transition-state theory on HSE06-D3(BJ)//r2SCAN+rVV10 gives the reaction C4H12NOSi* + H2O → C4H13NOSi + OH* at a full inhibitor layer of bis(dimethylamino)dimethylsilane (bound by SiMe2(NMe2)2 + H* → SiC4H12N* + C2H7N; 2.0 per nm²) on non-crystalline TiO2 with 4.1 surface OH groups per square nanometer (10 Pa gas pressure, 1.46 nm² cell) (remark: r2SCAN+rVV10 missed its lab check on layers' densities and losses; a higher saddle may lie on the way; one patch of a glass that a learned potential made) an activation energy for reaction out of the adsorbed state from the Arrhenius equation at 250 °C of 1.14 eV, a log10 of the first-order rate constant for reaction of the adsorbed species, in s⁻¹, at 250 °C of 1.2, a decadic logarithm of the reverse reaction rate constant, k in s⁻¹, at 250 °C of 4.0 and a log10 of the reaction probability per impingement at T = 250 °C of -10.2.

r²SCAN gives an O atom (bonded to 1 Ga and 3 Zn; 3.32 Å from the defect) at an O vacancy holding one H (charge +1; as H on metal; the missing O was bonded to 3 In and 1 Zn; nearest metals In at 2.1 Å, In at 2.3 Å, In at 2.4 Å, Zn at 2.4 Å and Zn at 3.0 Å) in amorphous InGaZnO4 (a-InGaZnO4) (remark: not checked against measurements; a learned potential made the glass; without the cell's charged background, about 0.2 eV higher per unit of positive charge; with the core hole its sign may differ) an initial-state oxygen 1s core-electron binding energy minus its mean value in the film without defects of 0.48 eV and an initial-state ΔBE(O 1s) vs. the same atom without the defect of 0.05 eV.